A neutral native zirconium interstitial in tetragonal ZrO2 (24-atom host supercell, Zr-rich regime) was studied in rev-vdW-DF2 (remark: doubtful: it includes the strain energy of another functional's geometry), where its formation energy equals 2.90 eV.
A neutral Te vacancy (site 2 of 6) in BiSb3Te6 (space group Cm) (30-atom cell, from the pure elements) was studied in r²SCAN+D4 (remark: doubtful: it includes the strain energy of another functional's geometry), where its formation energy equals 1.69 eV.